DFT results

Calculations on CaAlGa3 (I-4m2) with WC yield an electronic DOS in a window of about ±0.2 eV centered on the Fermi energy of 0.259 states/eV per atom.

Calculations on Na6S2Se (I4/mmm) with DFT (LDA) (remark: doubtful) yield a harmonic average of the effective mass of holes over crystal directions of 1.676 m_e.

With DFT (r2SCAN), we obtain for MgLi2I4 (Cmmm) a formation energy per atom of -1.45 eV per atom.

With HSE06+D3(BJ), we obtain for Bi2K2O2SSe (P4mm) a theoretical band gap of 1.33 eV.